Calculated properties

* monoclinic C₄H₁₂O₃P₂ (C2/c): r2SCAN+rVV10 electron DOS mass mde 0.61 mₑ, effective density of states for electrons at T = 300 K 1.2e+19 per cm³, spacing of the two lowest CBs 0.38 eV, mh 9.5 mₑ, effective hole mass for density of states calculations 13 mₑ, valence-band effective DOS at 300 K 1.1e+21 per cm³